Compound	Space group	Theory	Result	experimental value
SnRhRuZr	No. 216	DFT (r2SCAN)	volume 16.9 Å³/atom	-
PtNiCoFe	No. 47	DFT (r2SCAN)	log moment slope with log volume 0.51; hydrostatic bulk modulus 210 GPa	-
BiInY	No. 139	r2SCAN+rVV10	reflectance (450 nm) 50 %; reflectance (550 nm) 51 %; reflectance (633 nm) 60 %; reflectance (650 nm) 60 %	-
Pa₂Ac₃N₅S₂	No. 139	DFT (r2SCAN)	electron mass (in the ab plane) 0.42 m_e; electron mass (along c) 0.57 m_e	-
nickel hydrogencyanamide	No. 58	DFT (r2SCAN)	mean spins with what they induce (Ni) 2 μB	-
PdCs₂Br₃Cl	No. 38	hybrid DFT (HSE06)	calculated least direct gap 2.86 eV; calculated band gap with spin-orbit coupling 2.76 eV; calculated least direct gap with spin-orbit coupling 2.76 eV	-
Fe₂TlS₂	No. 63	r2SCAN shifted to the HSE06 gap	refractive index at long wavelengths 3.35; electronic permittivity 11.2; refractive index at 589 nm 3.75; birefringence at long wavelengths 0.840; birefringence at 589 nm 0.975; onset of direct absorption at 1 per μm 1.30 eV	-
fluorite CdF2	Fm-3m	hybrid DFT (HSE06)	calculated band gap 5.21 eV	band gap = 8.0 eV (cubic fluorite)
Ru₁₉Tb₅P₁₂	No. 189	DFT (r2SCAN)	nearest neighbours (Ru–P) 2.26 Å; nearest neighbours (Tb–P) 2.97 Å; nearest neighbours (Tb–Ru) 3.03 Å	-
Al₃Ag₄	No. 2	DFT (r2SCAN)	mean Bader basin volume (Ag) 19.4 Å³; mean Bader basin volume (Al) 12.4 Å³	-
Gd₅Sb₃	No. 193	r2SCAN+rVV10	magnetisation 1.98 T; spin polarisation at Fermi level -3 %	-
Y3Pd2Au	P4/mmm	DFT (r2SCAN)	absorption of a small sphere in water (400 to 700 nm) 34 μm²/μm³; absorption of a small sphere in water (700 to 1350 nm) 7.0 μm²/μm³	-